## amorphous hydrogenated silicon-rich nitride (SiN:H) with 13 atomic percent hydrogen (simulation cell Si52N56H16), reaction Si-N + HCl → Si-Cl + H-N of one molecule with one Si-N bond, attack on Si bonded to 4 N, cleaving one typical 1.71 Å bond to N that links 3 Si, at 105° and 117° to that bond
r2SCAN on r2SCAN+rVV10 geometries results
remark: barely checked against measurements; the glass is a bond-switching model; probably about 0.2 eV too low, to judge by coupled cluster on molecules; the attacked bond doesn't fully break
transition-state energy (relative to the free gas and the empty glass): 2.57 eV
activation barrier (from the molecule's lowest state beside the bond): 2.32 eV

## porous OSG (SiCOH) network of composition Si27C18O45H54 with three Si atoms for every two methyl groups, reaction Si-CH3 + CH3OH → Si-OCH3 + CH4 of one molecule with one Si-CH3 bond, 3 typical bonds, averaged
rev-vdW-DF2 on r2SCAN+rVV10 geometries results
remark: barely checked against measurements; the glass is a bond-switching model; probably about 0.2 eV too low, to judge by coupled cluster on molecules
transition-state energy (relative to the free gas and the empty glass): 1.62 eV
activation barrier (from the molecule's lowest state beside the bond): 2.10 eV